First-principles data

Li2Bi2O2SSe (space group P4mm) was studied in rev-vdW-DF2, where its V/N equals 17.1 Å^3/atom.

Within PBEsol, TaMoW₂Co₈ intermetallic (space group P3m1) is found to have a Hill-averaged shear modulus G_H of 142.4 GPa, a Young's modulus E in the Hill approximation of 369.3 GPa, an elastic stiffness constant C11 of 530.0 GPa, an elastic stiffness constant C12 of 201.1 GPa, an elastic stiffness constant C13 of 182.7 GPa and an elastic stiffness constant C33 of 529.6 GPa.

Within PBEsol, TiNi4S4 (space group I-42m) is found to have a lowest Γ-point phonon frequency excluding acoustic modes (imaginary reported as negative) of 85.81 cm-1.

Within TASK, a sheet of InSiTe₃ (strained -1.5% along both in-plane axes) is found to have an electron band mass of 0.38 m_e.

sodium lithium actinium phosphide (NaLi₂AcP₂) (space group P3̄m1) was studied in r²SCANh, where its computed minimum direct band gap equals 1.968 eV.

Within WC, V4CrFe3 (space group P4/mmm) is found to have a net magnetization of 0.17 μB per atom.

Within r2SCAN, BeCu₂SiSe₄ (space group Fmm2) is found to have a V/N of 19.7 Å^3/atom.

Within OFR2, TaZn₇ intermetallic (space group Fm3̄m) (+1.5% strain applied along the [111] axis) is found to have a DOS near E_F (about ±0.2 eV) of 0.277 states/eV per atom and a uniaxial stress σ (positive in tension) of 2.167 GPa.

Au₉AgIn₂ intermetallic (space group I4/mmm) (ordered, space group I4/mmm, 56% unlike pairs) was studied in SevenNet-0 (machine-learned potential), where its heat of formation equals -0.11 eV/atom.

Within PET-OMat-S (machine-learned potential), Sn4PbTe5 (space group I4/mmm) is found to have a V/N of 33.4 Å^3/atom.

Ta₄CoCu₃Al₄ intermetallic (space group Amm2) (at a pressure of 10 GPa) was studied in r2SCAN, where its V/N equals 13.5 Å^3/atom.

Within PBEsol, Ti₂O (dititanium oxide) (space group P4₂/mnm) (constrained to the Zr₂O lattice) is found to have a DOS near E_F (about ±0.2 eV) of 0.921 states/eV per atom, a Hill-averaged shear modulus G_H of 30.26 GPa, a Young's modulus E in the Hill approximation of 69.86 GPa, an elastic stiffness constant C11 of 91.41 GPa, an elastic stiffness constant C12 of 46.14 GPa and an elastic stiffness constant C13 of -5.42 GPa.